Calculated properties

r2SCAN predicts that Sr₂TiMoO₆ [P4/mmm, tetragonal] has a D(E) averaged from about 0.2 eV below to about 0.2 eV above EF of 0.230 states/eV per atom. PBEsol gives GeSi7 [P-43m] (-2.25% biaxial strain in the (001) plane) a wavenumber of the lowest-lying optical phonon at the Brillouin zone centre (negative if imaginary) of 98.97 cm-1. PET-OMat-S (machine-learned potential) predicts that Ba₂Fe₄P₃Br₃ [Amm2, orthorhombic] (-3% uniaxial strain along [100]) has an E_strained − E_unstrained of 4.244 meV per atom and a σ_uniaxial (tensile > 0) of -2.034 GPa. PBEsol gives In₂Ga₂SeTe₃ [Pmm2, orthorhombic] (+3% shear strain between [001] and [100]) a computed electronic band gap of 0.0 eV. PET-OMAD-S (machine-learned potential) gives Ir₂Pt₂GeSi₃ [Pm, monoclinic] (+1% uniaxial strain along [100]) an E_strained − E_unstrained of 1.222 meV per atom and a σ_uniaxial (tensile > 0) of 2.553 GPa. PBE gives Ti2TaNbO8 [C2/m] a magnetization M of 0.1 μ_B/atom. PBE predicts that Mg3SSe2 [Imm2] has a K0 of 49 GPa. PBE predicts that hexagonal Na₂CO₃ (+1.5% biaxial strain in the (0001) plane) has an E_strained − E_unstrained of 1.888 meV per atom and a direction-averaged in-plane stress σip (positive for tension) of 1.706 GPa. PBE0@PBE gives Na₂PtCl₆ [Fm3̄m, cubic] a computed lowest direct band-gap energy E_dir of 3.681 eV. WC gives Zn₃Se₂Te [P3̄m1, trigonal] a computed electronic band gap of 0.0 eV. EDIP (force field) predicts that 21R-SiC [R3m] (-1% biaxial strain in the (0001) plane) has an E_strained − E_unstrained of 3.373 meV per atom and a direction-averaged in-plane stress σip (positive for tension) of -5.257 GPa. rev-vdW-DF2 predicts that Ge₄SSe₂Te [Pm, monoclinic] (+4.5% uniaxial strain along [010], other dimensions held) has a mh* (harmonic average over directions) of 0.452 m0, an E_strained − E_unstrained of 11.10 meV per atom and a σ_uniaxial (tensile > 0) of 3.196 GPa. SCAN gives Tl₂Ga₂SeTe₃ [Pma2, orthorhombic] (remark: doubtful: it includes the strain energy of another functional's geometry) a ΔE relative to the Fmm2 configuration of 0.677 meV per atom. PBEsol gives In₂BSb₃ [P3̄m1, trigonal] (-2% biaxial strain in the (11-20) plane) (remark: doubtful) an E_strained − E_unstrained of 6.300 meV per atom. PBE predicts that MnFeB₈ [P2/m, monoclinic] has an a-axis length of 4.559 Å, a b of 2.983 Å, a length of lattice vector c of 5.307 Å, a density ρ of 4.539 g cm⁻³, an average nearest-neighbor distance ⟨dNN⟩ of 1.768 Å and a conventional-cell β of 90.07 deg. HSE06 predicts that Nd₂CuO₄ [I4/mmm, tetragonal] (+0.75% biaxial strain in the (001) plane) has a magnetization M of 0.8 μ_B/atom.